Calculated properties

At the SCAN level, Cl1 F6 K1 in R-3m, no. 166 (+0.8% biaxial strain in the (11-20) plane) (remark: doubtful) shows a CBM effective mass of 2.01 m_e.
At the r²SCAN+SOC level, Fe2 Sn1 Zr1 in Fm-3m, no. 225 (remark: doubtful: a missing or small moment may come from starting with too little spin, or none) shows a CBM effective mass of 1.13 m_e.